DFT results

- LaPdPtGe2 in C2: DFT (PBEsol) formation enthalpy -0.90 eV/atom